Computed values

At the optB86b-vdW level, α-TiAu shows a formation energy of -0.46 eV per atom. At the B3LYP level, ReO3-type ScF3 shows a formation energy of -4.36 eV per atom. Experiment gives ScF3 (Pm-3m) a formation enthalpy of -396 kcal/mol (298 K).